A two-dimensional crystal of ordered Sn0.5Ge0.5Se0.25Te0.75 (+1.6% in-plane biaxial strain) was studied in rev-vdW-DF2 (remark: doubtful), where its electron affinity equals 3.88 eV.

Within HSE06@PBE, CaGa4O7 [#15] (under uniaxial strain of -3% in the [001] direction) is found to have a calculated band gap of 4.06 eV.

Within GGA-PBEsol, FeRhPd2 [#225] (using the FeCoPd2 cell parameters) is found to have a net magnetic moment of 0.86 μB/atom.

Ta3CrC2 [#194] was studied in GGA-PBEsol, where its volume equals 12.5 Å³/atom.

Mg3AsBi [#67] (P = 4 GPa) was studied in GGA-PBE, where its lattice constant a equals 7.603 Å, its lattice constant b equals 10.26 Å, its lattice constant c equals 6.270 Å, its density equals 4.847 g/cm³, its mean distance to the nearest neighbour equals 2.635 Å and its shortest distance from Bi to its first shell of neighbours equals 2.946 Å.

Within GGA-PBEsol, GaAl3N4 [P-43m] is found to have a shear modulus (Hill average) of 115.7 GPa, a Young's modulus (Hill average) of 290.7 GPa, an elastic constant C11 of 284.3 GPa, an elastic constant C12 of 155.9 GPa and an elastic constant C44 of 171.6 GPa.

Pd3In2PCl [R3m] (at 5 GPa) was studied in GGA-PBEsol, where its change in volume equals -5.101 %.

HfNb3Si8 [#21] was studied in GGA-PBE, where its volume equals 15.1 Å³/atom.

VSnS4 [P2/m] was studied in HSE (remark: not the ground state), where its net magnetic moment equals 0.00 μB/atom.

Within r²SCAN, Ti2CdSi [#139] is found to have a calculated band gap of 0.00 eV.

Within PBE+U, rhodochrosite (manganese carbonate) [#167] is found to have a largest spin moment on one atom of 4.664 μB. When MnCO3 (R-3c) is measured, the ordered moment is 5 μB (calcite, for Mn).

Within GGA-PBEsol, ScB2P3 [#63] is found to have a density of states within about 0.4 eV of the Fermi level of 0.258 states/eV per atom.

Y3Ni13B2 [#191] was studied in TPSS, where its calculated band gap equals 0.00 eV.

GeSiO4 [I-4] (+1.2% biaxial strain in the (110) plane) was studied in r²SCAN, where its mean electron effective mass equals 0.54 m_e.

Within PW91, ordered Sc2Se1.5Te1.5 [#5] is found to have a calculated smallest direct gap of 0.750 eV.

Within r²SCAN, TiVCo2Si2 [#11] is found to have a calculated band gap of 0.00 eV.

manganese(II) pyrophosphate [#14] was studied in PBE0 (remark: not the ground state), where its calculated band gap equals 5.41 eV.

Fe12Pt3Pd [#139] was studied in MACE-MPA-0 (machine-learned potential), where its shear modulus (Hill average) equals 44.25 GPa, its Young's modulus (Hill average) equals 121.5 GPa, its elastic constant C11 equals 254.7 GPa, its elastic constant C12 equals 75.03 GPa, its elastic constant C13 equals 149.6 GPa and its elastic constant C33 equals 183.4 GPa.

Within MS2, titanium nitride [#225] (using the ZrN cell parameters) is found to have a density of states within about 0.2 eV of the Fermi level of 0.584 states/eV per atom and a mean Fermi velocity of 5.562 10⁵ m/s.

Within HSE06@PBE, NaAsSeTe [#156] is found to have a calculated smallest direct gap of 0.924 eV.

Within AM05, GaAl6N7 [#160] is found to have a calculated smallest direct gap of 3.183 eV.

RbBa4Sb3O [I4/mcm] was studied in GGA-PBE, where its formation energy equals -1.32 eV/atom.

Ni6Al2BiSb [Pmm2] (on the lattice of Ni6In2BiSb) was studied in r²SCAN, where its mean distance to the nearest neighbour equals 2.468 Å and its mean distance from the Al site to its 8 nearest neighbours equals 2.690 Å.

Within PET-OMAD-S (machine-learned potential), AgCuAl6 [#123] is found to have a volume of 15.4 Å³/atom.